Computed values

formula, symmetry, theory, theoretical band gap with spin-orbit coupling [eV]
La2SnGe, P21/m, r²SCAN, 0.00